Calculations on TS-1 of the aqueous oxidation of the Ga–P bond of Ga(OH)$_{2}$(H$_{2}$O)–PH$_{2}$ (cluster representing GaP) by HO$_{2}$⁻ (3 further explicit waters, etchant at 1 mol/L, multistep oxidation; at this point: P-O forms, O-O breaks and 2 H transfers) with B3LYP-D4/C-PCM yield a d(Ga–P) for the bond to the leaving group of 2.367 Å and an imaginary-mode frequency ν$_{i}$ (magnitude) of 524 cm⁻¹.
With CCSD(T)//PBE0-D3(BJ), we obtain for the gas-phase reaction SnCl3(O2CH) → SnCl3 + O2CH (remark: not checked against measurements; a large T1 diagnostic; the program warned about an electronic state) a bond dissociation enthalpy, ΔH_298 of 361.8 kJ mol⁻¹.
With hybrid DFT (HSE06), we obtain for defect complex of an oxygen vacancy and an added nitrogen atom near the a-HfO$_{2}$/a-Al$_{2}$O$_{3}$ heterointerface (0.1 Å into the a-Al$_{2}$O$_{3}$ from interface 1) (remark: one site in one model; this method missed its lab check) an isotropic 14N hyperfine parameter at the most spin-polarized atom in charge state +4 of 41.2 MHz.
Calculations on single-layer α-In$_{2}$Se$_{3}$-structured AlInS$_{3}$ with atomic planes S/Al/S/In/S from the bottom up (coherent polarization reversal at fixed lattice, polar form having its fourfold metal below) with DFT-PBEsol (remark: not checked against measurements) yield a barrier for switching out of the polar form of 161.12 meV per 5-atom cell and a switching barrier, reversed → polar form of 46.90 meV per 5-atom cell.
Calculations on a short-circuited TaN(111)/Hf$_{0.5}$Zr$_{0.5}$O$_{2}$(001)/TaN(111) capacitor with a polar Pca2_1 film and Ta-terminated electrodes (10 cation planes, ordered alloy model, TaN in the rock-salt structure strained to fit the film, abrupt interfaces with a single polar domain, P counted from cubic fluorite, plane numbering from the interface the polarization is directed away from) with r2SCAN+rVV10 (remark: not checked against measurements; an electrode reconstructed) yield an avg. cation Bader charge, cation plane no. 1 of 2.31 e, an avg. cation Bader charge, cation plane no. 2 of 2.66 e, an avg. cation Bader charge, cation plane no. 3 of 2.67 e, an avg. cation Bader charge, cation plane no. 4 of 2.67 e, an avg. cation Bader charge, cation plane no. 5 of 2.67 e and an avg. cation Bader charge, cation plane no. 6 of 2.67 e.
With G0W0@ωB97X-D3(BJ)//ωB97X-D3(BJ), we obtain for gaseous POBr3 (name: tribromooxophosphorus) (remark: not checked against measurements) a binding energy of occupied level 8, counted from the highest, with levels of like energy grouped of 25.3 eV, a binding energy of occupied level 9, counted from the highest, with levels of like energy grouped of 26.5 eV and a binding energy of occupied level 10, counted from the highest, with levels of like energy grouped of 31.3 eV.
With optB86b-vdW, we obtain for an antiparallel bilayer of H-WTe2 on ZrS2 in AbC CbC stacking (sites lettered from the bottom, anions in capitals, strained to a common lattice) (remark: not checked against measurements; rough, as the gap is nearly or fully closed) an electrostatic potential difference (vacuum above minus vacuum below) of 636.0 mV.
With HSE06-D3//r2SCAN+rVV10, we obtain for octafluorocyclobutane adsorbed on amorphous Al2O3 with 7.2 F per nm² (not dissociated, surface concentration 0.90E14 cm-2) (remark: not checked against measurements; one small patch, and a learned potential made the glass; the surface is metastable, as it has a lower form) an adsorption energy, negative when adsorption is favourable of -0.43 eV.
With HISS, we obtain for an O vacancy in amorphous In-Hf-Zn oxide (In:Hf:Zn = 3:1:2) (mean over sites, Fermi level at the conduction band minimum, against ½O2) (remark: a learned potential made the glass; not checked against measurements) a formation energy at charge +2 of 4.12 eV.
Calculations on the gas-phase protolysis Ta(N(CH3)2)5 + CH3CH(CH3)OH → Ta(CH3CH(CH3)O)(N(CH3)2)4 + HN(CH3)2 with ωB97X-D3(BJ) yield a length of the newly formed Ta–O bond in the first product of 1.95 Å, a Mayer bond index for the Ta-O bond formed in the first product of 0.98, a Hirshfeld charge of Ta in the first product of 0.75 e, a r(H–N) for the bond formed in the second product of 1.01 Å and a Mayer bond order of the new H-N bond in the second product of 0.98.
With ωB97X-D3(BJ), we obtain for the transition state of the gas-phase protolysis Ru(C2H5)Cp(CO)2 + PH3 → Ru(PH2)Cp(CO)2 + C2H6 (on the singlet potential energy surface) a bond-breaking Ru···C distance of 2.20 Å, a Mayer bond order of the breaking Ru–C bond of 0.73, a bond-breaking H···P distance of 1.81 Å, a Mayer bond order of the breaking H–P bond of 0.37, a forming Ru–P bond length of 2.45 Å and a Ru–P Mayer bond order (forming bond) of 0.70.
With HSE06-D3(BJ)//r2SCAN+rVV10 with a ωB97M-V cluster correction, we obtain for the etch step (*Ge)SiH(OH)2 + HF(g) + H2O(g) → *GeH + H2O(g) + SiHF(OH)2(g) (HF breaking the last Si-Ge back bond, with H2O as the proton's relay) on Ge(111), with one H on each top Ge atom (1.25 nm² cell) (remark: not checked against measurements) an energy of co-adsorption of both molecules prior to reaction (exothermic negative) of -1.01 eV, a net energy change from isolated reactants to isolated products of -1.21 eV, a reaction energy before product desorption (relative to isolated reactants) of -1.88 eV and an energy cost of releasing both volatile products from the surface into the gas phase of 0.67 eV.